DFT-PBEsol predicts that one adsorbed Cl atom on an Rh(111) substrate has a shortest distance to an Rh atom at the transition state of the lowest-barrier hop of 2.35 Å, a h$_{TS}$ of the easiest hop (zero at the clean surface's outermost atom) of 1.95 Å, a Bader charge at the saddle point of the lowest-barrier hop of -0.36 e and an absolute value of the Hirshfeld-projected spin moment on the adatom, easiest-hop TS of 0.00 μ_B.